First-principles data

## ordered Cd0.25Zn0.75O (11-20) surface (space group P3m1), slab thickness = 5.0 Å
PET-OMAD-S (machine-learned potential) results
surface energy: 0.92 J/m2

## BN (space group P-6m2), isolated sheet, 3 monolayers
DFT-LDA results
mean electron mass: 0.52 m_e

## epsilon-AuSn2, neutral Sn monovacancy (site 1 of 2), supercell of 24 atoms
PW91 results
density of states within about 0.4 eV of the Fermi level: 0.382 states/eV per atom

## Hf2ZrS6 (space group C2/m)
PBE+D3(BJ) results
mean spacing of the layers: 5.741 Å

## Ba7Ga4As9 (space group Pmmn), La dopant on a Ba site (10-fold site), 1 out of 14
DFT (PBEsol) results
lattice constant a: 10.03 Å
lattice constant b: 16.80 Å
lattice constant c: 6.800 Å
mean distance from the doped site to its 10 nearest neighbours: 3.222 Å
change in volume per atom: -0.311 %

## TiWAl6 (space group C2/m), neutral Ti-on-Al antisite (next to 8 Al, 2 Ti and 2 W), 24-atom cell
DFT (PBEsol) results
density of states within about 0.4 eV of the Fermi level: 0.346 states/eV per atom

## Nb2AlC MAX phase (10-10) surface, slab thickness = 13.5 Å
DFT (PBE) results
surface energy: 2.81 J/m2

## ordered In0.5Ga0.5S, isolated sheet
DFT (PBE) results
remark: doubtful: the cell and its end members may not have kept one structure
energy of mixing from InS and GaS as such sheets: 9.484 meV/atom

## ordered Ga0.5Al0.5Sb0.5P0.5 (space group Cm)
DFT (PBE) results
remark: doubtful: it includes the strain energy of another functional's geometry
energy of formation: -0.28 eV/atom

## diamond cubic Si (111) surface, 12.6 Å slab, dangling bonds saturated with H
r2SCAN meta-GGA results
remark: doubtful: it includes the strain energy of another functional's geometry
surface energy relative to the bulk and H2 molecules: 0.125 J/m²

## CdHg2Se3 (space group P3m1), Ag dopant on a Hg site (site 1 of 2), 1 out of 8
MACE-MPA-0 (machine-learned potential) results
substitution energy: 0.25 eV

## Ti3GaAl2 (001) surface (space group P2/m), slab thickness = 6.9 Å
DFT (PBE) results
calculated band gap: 0.00 eV

## CaBe2CS (11-20) surface (space group P3m1), slab thickness = 5.1 Å
HSE06@PBE results
calculated smallest direct gap: 2.183 eV

## B2 YRh (110) surface (space group Pm-3m), slab thickness = 7.2 Å
DFT (PBE) results
remark: doubtful: it includes the strain energy of another functional's geometry
surface energy: 1.26 J/m2

## CuNiTe2 (10-10) surface (space group P-3m1), slab thickness = 3.6 Å
DFT (PBE) results
calculated band gap: 0.00 eV

## Sc2InN3 (space group P-3m1), (10-10) surface, 8.5 Å film
DFT (PBE) results
electron affinity: 3.46 eV